Calculations on B on Si's site at the Si core of the 30° Shockley partial in cubic silicon carbide (space group F$\bar{4}$3m) (Burgers vector 1/6⟨112⟩, line along ⟨110⟩, glide plane (111), core structure: glide set, with its core atoms paired along the line, one defect per 12.3 Å of line) with r²SCAN (remark: this method missed its lab check in Si) yield a binding energy to the dislocation (positive if they attract, Fermi level at mid-gap, charge +1 at the core and -1 in the bulk) of 2.05 eV, a binding energy to the dislocation (positive if they attract, charge +1) of 3.64 eV, a binding energy to the dislocation (positive if they attract, charge 0) of 2.20 eV and a binding energy to the dislocation (positive if they attract, charge -1) of 0.74 eV. With HSE06 on r2SCAN geometries, we obtain for Ti on Si's site at the perfect 60° dislocation in Si (space group Fd-3m) (Burgers vector 1/2⟨110⟩, line along ⟨110⟩, glide plane (111), core structure: glide set, with a 5/7 ring and its core atoms paired along the line, one defect per 15.4 Å of line) (remark: the same calculation in r2SCAN missed its lab check) a binding energy to the dislocation (positive if they attract, charge 0) of 1.51 eV. Calculations on Ti on Ga's site at the Ga core of the 90° Shockley partial in cubic gallium arsenide (space group F$\bar{4}$3m) (Burgers vector 1/6⟨112⟩, line along ⟨110⟩, glide plane (111), core structure: glide set, with the double-period reconstruction, one defect per 16.0 Å of line) with HSE06 on r2SCAN geometries (remark: the same calculation in r2SCAN missed its lab check in Si) yield a binding energy to the dislocation (positive if they attract, charge 0) of 0.48 eV and a binding energy to the dislocation (positive if they attract, charge +1) of 0.63 eV.